Within a search for surface states (r2SCAN+rVV10), orthorhombic Be₃TeSe₂ (Imm2) (remark: may differ on a face or cut of like energy) is found to have a surface band gap (semilocal DFT) of 2.15 eV.